Simulation summary

hcp Rb [P63/mmc] by PET-OMat-S (machine-learned potential) => Voigt–Reuss–Hill shear modulus 1.68 GPa, VRH Young's modulus 4.23 GPa, energy relative to bcc -1.60 meV/atom, Poisson's ratio (Voigt–Reuss–Hill average) 0.260, polycrystalline longitudinal sound velocity 1.823 km s⁻¹, isotropic aggregate V_S 1.038 km s⁻¹ [experiment: Rb (Im-3m): longitudinal speed of sound = 1.43 km/s (298 K); Rb (bcc, Im-3m): shear modulus = 0.91 GPa (298 K), Young's modulus = 2.35 GPa, Poisson's ratio = 0.3, transverse speed of sound = 0.77 km/s]
KGeP [P6₃mc] by PET-MAD-S 1.6 (machine-learned potential) => Voigt–Reuss–Hill shear modulus 27.40 GPa, VRH Young's modulus 66.45 GPa, C11 79.10 GPa, C12 19.87 GPa, C13 21.04 GPa, C33 65.70 GPa